First-principles data

c-elemental silicon, zinc-cobalt pair (Zn_Si–Co_i), net spin 1 μB at charge 0 and 2 μB at charge -1 | hybrid DFT (HSE06) (remark: the spin is unsure; such energies were too low in their lab check) | vertical photoluminescence energy for electron capture at charge 0: 0.63 eV | vertical excitation energy from the defect level to the CBM, initial charge state -1: 0.87 eV | vertical emission energy for radiative capture of a hole by the defect in charge state -1: 0.27 eV | optical ionization energy (vertical) for hole detrapping from charge 0: 0.51 eV
wurtzite zinc monoxide in P6_3mc, copper-hydrogen pair (Cu_Zn–H_i), net spin 1 μB at charge +1 and 0 μB at charge 0 | DD-r2SCAN (remark: such values missed their lab check) | vertical photoluminescence energy for electron capture at charge +1: 0.14 eV | vertical excitation energy from the defect level to the CBM, initial charge state 0: 2.11 eV | vertical emission energy for radiative capture of a hole by the defect in charge state 0: 1.24 eV | optical ionization energy (vertical) for hole detrapping from charge +1: 3.20 eV
w-aluminium nitride, palladium at the aluminum position (Pd_Al), net spin 2 μB at charge +1 and 3 μB at charge 0 | DFT (r2SCAN) (remark: such energies were too low in their lab check) | vertical photoluminescence energy for electron capture at charge +1: 3.50 eV | vertical excitation energy from the defect level to the CBM, initial charge state 0: 4.68 eV | vertical emission energy for radiative capture of a hole by the defect in charge state 0: 0.23 eV | optical ionization energy (vertical) for hole detrapping from charge +1: 1.41 eV
ordered Hf0.5Zr0.5O2 in Pc, carbon at the oxygen position (C_O), on the O site with 2 Hf + 2 Zr neighbours at a mean 2.19 Å, net spin 1 μB at charge +3 and 0 μB at charge +2 | DD-r2SCAN (remark: it has rearranged away from the named sites; such values missed their lab check) | vertical photoluminescence energy for electron capture at charge +3: 1.83 eV | vertical excitation energy from the defect level to the CBM, initial charge state +2: 4.15 eV
monoclinic zirconium oxide, nitrogen at the oxygen position (N_O), on the O site with 3 Zr neighbours at a mean 2.09 Å, net spin 0 μB at charge +5 and 1 μB at charge +4 | DD-r2SCAN (remark: it has rearranged away from the named sites; such values missed their lab check) | vertical photoluminescence energy for electron capture at charge +5: 3.50 eV
ZB gallium monoarsenide, beryllium-vacancy pair (Be_Ga–Va_As), net spin 0 μB at charge +2 and 1 μB at charge +1 | DD-r2SCAN (remark: one charge is never the lowest (negative U); such values missed their lab check) | vertical photoluminescence energy for electron capture at charge +2: 0.52 eV | optical ionization energy (vertical) for hole detrapping from charge +2: 0.83 eV
CuAu-I ordered In0.5Ga0.5As, titanium at the gallium position (Ti_Ga), net spin 0 μB at charge +1 and 1 μB at charge 0 | hybrid DFT (HSE06) (remark: such energies were too low in their lab check) | vertical photoluminescence energy for electron capture at charge +1: 0.28 eV | vertical excitation energy from the defect level to the CBM, initial charge state 0: 0.60 eV | optical ionization energy (vertical) for hole detrapping from charge +1: 0.35 eV
beta-trisilicon tetranitride, technetium at the silicon position (Tc_Si), net spin 3 μB at charge -4 and 2 μB at charge -5 | HISS (remark: one charge is never the lowest (negative U); an unsure charge correction; such values missed their lab check) | vertical photoluminescence energy for electron capture at charge -4: 0.78 eV | vertical excitation energy from the defect level to the CBM, initial charge state -5: 2.02 eV | vertical emission energy for radiative capture of a hole by the defect in charge state -5: 4.61 eV | optical ionization energy (vertical) for hole detrapping from charge -4: 5.84 eV
rock-salt magnesium monoxide, cobalt at the magnesium position (Co_Mg), net spin 0 μB at charge +1 and 1 μB at charge 0, in a metastable form at charge 0 | hybrid DFT (HSE06) (remark: the spin is unsure; a lower electronic state was found; such energies were too low in their lab check) | vertical photoluminescence energy for electron capture at charge +1: 2.40 eV | vertical excitation energy from the defect level to the CBM, initial charge state 0: 5.56 eV | vertical emission energy for radiative capture of a hole by the defect in charge state 0: 0.98 eV | optical ionization energy (vertical) for hole detrapping from charge +1: 4.14 eV
cubic yttrium(III) oxide, cobalt at the yttrium position (Co_Y), on the Y site with 6 O neighbours at a mean 2.28 Å, net spin 5 μB at charge +3 and 6 μB at charge +2 | hybrid DFT (HSE06) (remark: the same atoms are lower as another defect; may be a broken-symmetry spin state; the spin is unsure; such energies were too low in their lab check) | vertical photoluminescence energy for electron capture at charge +3: 4.19 eV
monoclinic hafnium dioxide, nitrogen-tantalum pair (N_O–Ta_Hf), on the O site with 3 Hf neighbours at a mean 2.08 Å, net spin 1 μB at charge +3 and 0 μB at charge +2, in a metastable form at charge +3 | DFT (r2SCAN) (remark: one charge is never the lowest (negative U); the pair isn't bound at some charges; such energies were too low in their lab check) | vertical photoluminescence energy for electron capture at charge +3: 2.77 eV
wurtzite gallium mononitride in P6_3mc, indium-nitrogen pair (In_Ga–N_i), net spin 2 μB at charge +1 and 1 μB at charge 0, in a metastable form at charge 0 | DFT (r2SCAN) (remark: the pair isn't bound at some charges; such energies were too low in their lab check) | vertical photoluminescence energy for electron capture at charge +1: 0.05 eV | vertical excitation energy from the defect level to the CBM, initial charge state 0: 1.97 eV | vertical emission energy for radiative capture of a hole by the defect in charge state 0: 0.40 eV | optical ionization energy (vertical) for hole detrapping from charge +1: 2.31 eV
bixbyite indium sesquioxide in Ia-3, nitrogen-vacancy pair (N_O–Va_O), net spin 1 μB at charge +2 and 0 μB at charge +1, in a metastable form at charge +1 | DFT (r2SCAN) (remark: one charge is never the lowest (negative U); such energies were too low in their lab check) | vertical photoluminescence energy for electron capture at charge +2: 0.26 eV
c-boron nitride, vacant boron site (Va_B), net spin 3 μB at charge 0 and 2 μB at charge -1 | HISS (remark: such values missed their lab check) | vertical photoluminescence energy for electron capture at charge 0: 3.38 eV | vertical excitation energy from the defect level to the CBM, initial charge state -1: 4.59 eV | vertical emission energy for radiative capture of a hole by the defect in charge state -1: 2.06 eV | optical ionization energy (vertical) for hole detrapping from charge 0: 3.27 eV
β-Ga2O3 in C2/m, S on O's site next to a vacancy of Ga, on the Ga site with 4 O neighbours at a mean 1.84 Å and the O site with 4 Ga neighbours at a mean 2.01 Å, net spin 1 μB at charge +2 and 0 μB at charge +1, in a metastable form at charge +2 and +1 | DD-r2SCAN (remark: it has rearranged away from the named sites; one charge is never the lowest (negative U); the same atoms are lower as another defect; such values missed their lab check) | vertical photoluminescence energy for electron capture at charge +2: 1.73 eV | vertical excitation energy from the defect level to the CBM, initial charge state +1: 4.46 eV
rutile germanium oxide in P4_2/mnm, palladium at the germanium position (Pd_Ge), net spin 0 μB at charge 0 and 1 μB at charge -1 | DD-r2SCAN (remark: such values missed their lab check) | vertical photoluminescence energy for electron capture at charge 0: 0.54 eV | vertical excitation energy from the defect level to the CBM, initial charge state -1: 2.81 eV | vertical emission energy for radiative capture of a hole by the defect in charge state -1: 2.19 eV | optical ionization energy (vertical) for hole detrapping from charge 0: 4.46 eV